Simulation summary

compound  space group  theory  result
O6 Ru2 Yb1  P3̄1m, #162  DFT (r2SCAN)  number of electrons in occupied 5d states per Yb atom 1.0; barycentre of the filled part of the Yb 5d band referenced to the valence band edge E_v -4.54 eV; number of electrons in occupied 4f states per Yb atom 13.2; barycentre of the filled part of the Yb 4f band referenced to the valence band edge E_v -1.59 eV; number of electrons in occupied 4d states per Ru atom 5.7; barycentre of the filled part of the Ru 4d band referenced to the valence band edge E_v -4.30 eV
Fe5 Mn1 O24 P6  P1, #1  r2SCAN+U  number of electrons in occupied 3d states per Mn atom 4.9; barycentre of the filled part of the Mn 3d band referenced to the valence band edge E_v -3.66 eV; number of electrons in occupied 3d states per Fe atom 5.6; barycentre of the filled part of the Fe 3d band referenced to the valence band edge E_v -6.65 eV; number of electrons in occupied 3p states per P atom 1.0; barycentre of the filled part of the P 3p band referenced to the valence band edge E_v -5.85 eV
Cs2 O12 Sn1 Te3  R3̄m, #166  DFT (r2SCAN)  number of electrons in occupied 5p states per Cs atom 6.0; barycentre of the filled part of the Cs 5p band referenced to the valence band edge E_v -5.51 eV; number of electrons in occupied 5s states per Sn atom 0.6; barycentre of the filled part of the Sn 5s band referenced to the valence band edge E_v -6.75 eV; number of electrons in occupied 5p states per Sn atom 0.9; barycentre of the filled part of the Sn 5p band referenced to the valence band edge E_v -4.27 eV
Ga1 Ir1 Ni3  P2₁/c, #14  DFT (r2SCAN)  number of electrons in occupied 4p states per Ga atom 2.5; gallium 4p band centre (filled states only, Fermi level at zero) -4.59 eV
Ba1 Ce1 F8 Tl2  Pmmm, #47  DFT (r2SCAN)  number of electrons in occupied 5d states per Ce atom 1.1; barycentre of the filled part of the Ce 5d band referenced to the valence band edge E_v -4.10 eV; number of electrons in occupied 4f states per Ce atom 0.8; barycentre of the filled part of the Ce 4f band referenced to the valence band edge E_v -2.77 eV; number of electrons in occupied 2p states per F atom 5.6; barycentre of the filled part of the F 2p band referenced to the valence band edge E_v -2.81 eV
Ba1 Fe4 O11 Ti2  C2/c, #15  r2SCAN+U  number of electrons in occupied 2p states per O atom 5.1; barycentre of the filled part of the O 2p band referenced to the valence band edge E_v -2.91 eV
Hf3 Ni4 Sc1  Pm, #6  DFT (r2SCAN)  number of electrons in occupied 3d states per Sc atom 1.9; scandium 3d band centre (filled states only, Fermi level at zero) -2.12 eV; number of electrons in occupied 5d states per Hf atom 3.1; hafnium 5d band centre (filled states only, Fermi level at zero) -2.46 eV; number of electrons in occupied 3d states per Ni atom 8.8; nickel 3d band centre (filled states only, Fermi level at zero) -2.37 eV
Ag1 Au1 Cr2 Se4  P6̄m2, #187  DFT (r2SCAN)  number of electrons in occupied 4p states per Se atom 4.6; barycentre of the filled part of the Se 4p band referenced to the valence band edge E_v -3.27 eV